First-principles data

When Gd on Sc's site in ScAl7N8 [Cm] (an ordered alloy) is calculated with DD-RSH-CAM (remark: a further charge may be stable), the highest stable charge is 1 e and the lowest stable charge is 0.00 e.